Computed values

Calculations on neutral V_Al in orthorhombic ordered Ga0.75Al0.25Sb (Amm2) (32-atom cell) with GGA-PBEsol yield a mean outward relaxation of the nearest neighbours around the defect of -0.370 Å and a largest host-atom relaxation distance of 0.388 Å.
With r²SCAN, we obtain for neutral V_Hf in rhombohedral Al3Hf2Ru (R-3m) (24-atom cell) a mean outward relaxation of the nearest neighbours around the defect of 0.028 Å and a largest host-atom relaxation distance of 0.161 Å.
With r²SCAN, we obtain for neutral V_Ga in tetragonal ordered Sc3In0.5Ga0.5 (P4/mmm) (32-atom cell) a mean outward relaxation of the nearest neighbours around the defect of 0.059 Å and a largest host-atom relaxation distance of 0.246 Å.
With GGA-PBEsol, we obtain for neutral V_Te (8-fold site) in tetragonal PuTe2 (P4/nmm) (24-atom cell) a mean outward relaxation of the nearest neighbours around the defect of -0.130 Å and a largest host-atom relaxation distance of 0.335 Å.